When the sodium tetrahydroborate (001) surface in No. 137 (14.5 Å thick film) is calculated with HSE, the E<sub>vac</sub> − E<sub>VBM</sub> is 7.72 eV.
When Hf<sub>Ti</sub> in titanium orthosilicate in No. 5 (1 out of 6) is calculated with SevenNet-0 (machine-learned potential), the ΔE<sub>sub</sub> is -0.68 eV.
Experimentally, Sb2Se3 (Pnma) has an electron affinity of 4.15 eV. When a sheet of Sb2Se3 in Pnma (2 layers) is calculated with HSE06@PBE, the CBM depth below vacuum is 4.04 eV.
When an ultrathin sheet of ordered In<sub>0.5</sub>Ga<sub>0.5</sub>S in No. 186 (3L) is calculated with DFT-LDA (remark: doubtful), the E<sub>vac</sub> − E<sub>VBM</sub> is 6.50 eV.
When the Ge<sub>3</sub>PbSi<sub>2</sub> (11-20) surface in No. 156 (4.1 Å thick film) is calculated with GGA-PBEsol, the DOS within ~0.2 eV of E<sub>F</sub> is 0.477 states/eV per atom.
When a neutral Zn vacancy in MgZnO2 in R3m (28-atom cell, from the pure elements) is calculated with LAK (remark: doubtful: it includes the strain energy of another functional's geometry), the energy of formation is 6.59 eV.
When GePd<sub>5</sub>Pt<sub>3</sub>Si<sub>7</sub> in No. 6 is calculated with SCAN, the DOS within ~0.4 eV of E<sub>F</sub> is 0.262 states/eV per atom.
We ran SevenNet-l3i5 (machine-learned potential) on the rocksalt tin(II) selenide (110) surface (8.4 Å thick film) and found that its surface energy σ is 0.17 J/m2.